## trigonal NaInSnF6 [No. 149]
r2SCAN results
remark: without LO-TO splitting
highest phonon wavenumber at q = 0 (without LO–TO splitting): 544 cm^-1